{"formula": "hexagonal Pd2Si", "case": "uniaxial strain ε = +2.4% along [1-100]", "xc": "PET-MAD-S 1.6 (machine-learned potential)", "elastic strain energy [meV atom⁻¹]": 2.203, "uniaxial stress (tension positive) [GPa]": 2.119}
{"formula": "FeCoPt2B4", "sg": "Pm", "case": "under biaxial strain of +1.6% in the (100) plane", "xc": "DFT-LDA", "elastic strain energy [meV atom⁻¹]": 4.944, "average in-plane stress (tensile positive) [GPa]": 5.233}
{"formula": "LuInGa2O6", "sg": "P-3m1", "case": "under biaxial strain of -1% in the (0001) plane", "xc": "PBE+D3", "elastic strain energy [meV atom⁻¹]": 2.001, "average in-plane stress (tensile positive) [GPa]": -2.650}
{"formula": "CaMnSnO4", "sg": "Imma", "case": "+3% uniaxial strain along [100]", "xc": "rigid-ion Morse (force field)", "elastic strain energy [meV atom⁻¹]": 6.021, "uniaxial stress (tension positive) [GPa]": 4.574}
{"formula": "Mg2Zn3O5", "sg": "Cm", "case": "under biaxial strain of +1.2% in the (001) plane", "xc": "rigid-ion Morse (force field)", "elastic strain energy [meV atom⁻¹]": 1.111, "average in-plane stress (tensile positive) [GPa]": 1.228}
{"formula": "ZnTe", "sg": "F-43m", "case": "-1% biaxial strain in the (111) plane", "xc": "DFT (PBE)", "elastic strain energy [meV atom⁻¹]": 1.885, "average in-plane stress (tensile positive) [GPa]": -0.957}
{"formula": "In5N2As3", "sg": "C2", "case": "-1% biaxial strain in the (001) plane", "xc": "DFT-LDA", "elastic strain energy [meV atom⁻¹]": 1.700, "average in-plane stress (tensile positive) [GPa]": -1.271}
{"formula": "rutile GeO2", "case": "under biaxial strain of -2% in the (001) plane", "xc": "rigid-ion Morse (force field)", "elastic strain energy [meV atom⁻¹]": 12.63, "average in-plane stress (tensile positive) [GPa]": -11.18}
{"formula": "ScGaN2", "sg": "P4/mmm", "case": "under biaxial strain of -0.5% in the (100) plane", "xc": "DFT (PBE)", "elastic strain energy [meV atom⁻¹]": 0.773, "average in-plane stress (tensile positive) [GPa]": -2.220}
{"formula": "Ag2ZnSnTe4", "sg": "I-42m", "case": "-1.5% uniaxial strain along [001]", "xc": "DFT (PBE)", "elastic strain energy [meV atom⁻¹]": 0.578, "uniaxial stress (tension positive) [GPa]": -0.362}
{"formula": "Bi3Sb", "sg": "Pm", "case": "+2.25% axial strain along [001] at fixed cross-section", "xc": "DFT (PBEsol)", "elastic strain energy [meV atom⁻¹]": 3.203, "uniaxial stress (tension positive) [GPa]": 1.402}
{"formula": "In3P2As", "sg": "P3m1", "case": "under biaxial strain of +2% in the (0001) plane", "xc": "SevenNet-0 (machine-learned potential)", "elastic strain energy [meV atom⁻¹]": 6.407, "average in-plane stress (tensile positive) [GPa]": 1.744}
{"formula": "Sc3Al2N5", "sg": "R-3m", "case": "uniaxial strain ε = -1.5% along [0001]", "xc": "DFT (PBEsol)", "elastic strain energy [meV atom⁻¹]": 3.455, "uniaxial stress (tension positive) [GPa]": -7.122}
{"formula": "cubic LaTiO3", "sg": "Pm-3m", "case": "+2.4% biaxial strain in the (001) plane", "xc": "r2SCAN+rVV10", "remark": "doubtful", "elastic strain energy [meV atom⁻¹]": 13.74}
{"formula": "chalcopyrite CdGeP2", "sg": "I-42d", "case": "uniaxial strain ε = -1.5% along [100]", "xc": "DFT (PBEsol)", "elastic strain energy [meV atom⁻¹]": 1.108, "uniaxial stress (tension positive) [GPa]": -1.020}
{"formula": "SiGe5N8", "sg": "Pm", "case": "shear strain of +1.5% between the [010] and [001] directions", "xc": "PET-MAD-S 1.6+D3(BJ) (machine-learned potential)", "elastic strain energy [meV atom⁻¹]": 0.635, "shear stress [GPa]": 1.147}
{"formula": "ZrMoC2", "sg": "P4/mmm", "case": "+2.25% uniaxial strain along [001], other dimensions held", "xc": "PET-OMAD-S (machine-learned potential)", "elastic strain energy [meV atom⁻¹]": 9.665, "uniaxial stress (tension positive) [GPa]": 11.52}
{"formula": "GaP", "sg": "R-3m", "case": "+2% biaxial strain in the (11-20) plane, other dimensions held", "xc": "r2SCAN+D4", "elastic strain energy [meV atom⁻¹]": 10.30, "average in-plane stress (tensile positive) [GPa]": 3.927}
{"formula": "MgZnO2", "sg": "Cm", "case": "(010) biaxial strain, ε_∥ = +1%, ε_⊥ = 0", "xc": "DFT (PBEsol)", "elastic strain energy [meV atom⁻¹]": 1.839, "average in-plane stress (tensile positive) [GPa]": 2.754}
{"formula": "Pb2Zn3P2O2", "sg": "I4/mmm", "case": "-3.6% axial strain along [100] at fixed cross-section", "xc": "PBE+D3(BJ)", "elastic strain energy [meV atom⁻¹]": 12.35, "uniaxial stress (tension positive) [GPa]": -6.921}
{"formula": "4H-SiC", "case": "(0001) biaxial strain, ε_∥ = +4.5%, ε_⊥ = 0", "xc": "SevenNet-0 (machine-learned potential)", "elastic strain energy [meV atom⁻¹]": 63.63, "average in-plane stress (tensile positive) [GPa]": 19.96}
{"formula": "GeSi15", "sg": "P3m1", "case": "shear strain of +1.2% between the [0001] and [11-20] directions", "xc": "Tersoff (force field)", "elastic strain energy [meV atom⁻¹]": 0.417, "shear stress [GPa]": 0.552}
{"formula": "SnGeS3Se", "sg": "Ima2", "case": "+3% biaxial strain in the (001) plane", "xc": "r2SCAN meta-GGA", "elastic strain energy [meV atom⁻¹]": 12.03, "average in-plane stress (tensile positive) [GPa]": 2.823}
{"formula": "high quartz (SiO2)", "case": "uniaxial strain ε = +3% along [1-100]", "xc": "non-SCC DFTB (tight binding)", "elastic strain energy [meV atom⁻¹]": 4.575, "uniaxial stress (tension positive) [GPa]": 3.862}
{"formula": "MnCoSn2O6", "sg": "R3", "case": "under biaxial strain of -3.6% in the (0001) plane", "xc": "MACE-MPA-0 (machine-learned potential)", "elastic strain energy [meV atom⁻¹]": 28.35, "average in-plane stress (tensile positive) [GPa]": -10.40}
{"formula": "SnO", "sg": "Pmn21", "case": "shear strain of +1.8% between the [001] and [100] directions", "xc": "PET-MAD-S 1.6+D3(BJ) (machine-learned potential)", "elastic strain energy [meV atom⁻¹]": 0.464, "shear stress [GPa]": 0.457}
{"formula": "cubic Li3Bi", "case": "under biaxial strain of +1.2% in the (001) plane", "xc": "PBE+D3(BJ)", "elastic strain energy [meV atom⁻¹]": 0.566, "average in-plane stress (tensile positive) [GPa]": 0.575}
{"formula": "NaBaHfBiO6", "sg": "F-43m", "case": "uniaxial strain ε = -1.5% along [110]", "xc": "r2SCAN meta-GGA", "elastic strain energy [meV atom⁻¹]": 2.149, "uniaxial stress (tension positive) [GPa]": -3.294}
{"formula": "Ti2TaNbN4", "sg": "R3m", "case": "under biaxial strain of -0.8% in the (0001) plane", "xc": "PET-OMAD-S (machine-learned potential)", "elastic strain energy [meV atom⁻¹]": 1.498, "average in-plane stress (tensile positive) [GPa]": -3.093}
{"formula": "Ag3Cu3Sn2", "sg": "Pm", "case": "+2% uniaxial strain along [001]", "xc": "PET-MAD-S 1.6 (machine-learned potential)", "elastic strain energy [meV atom⁻¹]": 1.260, "uniaxial stress (tension positive) [GPa]": 1.097}
{"formula": "Ba2PbTiO6", "sg": "Pmm2", "case": "-2.4% uniaxial strain along [100]", "xc": "PET-OMAD-S (machine-learned potential)", "elastic strain energy [meV atom⁻¹]": 4.788, "uniaxial stress (tension positive) [GPa]": -3.880}
{"formula": "K2PbSnO3", "sg": "C2", "case": "(001) biaxial strain, ε_∥ = +2%, ε_⊥ = 0", "xc": "SevenNet-l3i5 (machine-learned potential)", "elastic strain energy [meV atom⁻¹]": 2.245, "average in-plane stress (tensile positive) [GPa]": 0.757}